Simulation summary

When potassium lutetium tetrafluoride (KLuF4) (R-3m) is calculated with PET-MAD-S 1.6 (machine-learned potential), the K0 is 59 GPa.